* O_As substitutional defect at the interface between TiN(001) and In$_{0.5}$Ga$_{0.5}$As(001), 1.44 × 10¹⁴ atoms per square centimeter: DFT-HSE06 (remark: the Fermi level reaches a band edge; a coarse k-mesh; an idealized interface; the same calculation in r2SCAN failed its lab check on Si and Ge) n-SBH shift relative to the undoped interface -0.23 eV
* orthorhombic TiP$_{2}$S$_{6}$(100)/olivine-type BeAl$_{2}$O$_{4}$(101): r²SCAN+rVV10 with HSE06 band edges hole barrier from TiP$_{2}$S$_{6}$ into BeAl$_{2}$O$_{4}$ 2.06 eV, electron barrier from BeAl$_{2}$O$_{4}$ into TiP$_{2}$S$_{6}$ -4.02 eV
* Al$_{0.9375}$Ga$_{0.0625}$As$_{0.5625}$P$_{0.4375}$–GaAs heterointerface on a (001) GaAs substrate: HSE06 + SOC electron barrier from Al$_{0.9375}$Ga$_{0.0625}$As$_{0.5625}$P$_{0.4375}$ into GaAs 0.085 eV, hole barrier from Al$_{0.9375}$Ga$_{0.0625}$As$_{0.5625}$P$_{0.4375}$ into GaAs -0.695 eV, theoretical E$_{g}$(Al$_{0.9375}$Ga$_{0.0625}$As$_{0.5625}$P$_{0.4375}$) 1.914 eV, theoretical E$_{g}$(GaAs) 1.304 eV
* tetragonal AlInAs$_{2}$(112) [zincblende (110)]/tetragonal InGaP$_{2}$(112) [zincblende (110)], coincidence cell 2: r²SCAN+rVV10 (remark: not checked against measurements) hole barrier from AlInAs$_{2}$ into InGaP$_{2}$ 0.23 eV, electron barrier from InGaP$_{2}$ into AlInAs$_{2}$ -0.02 eV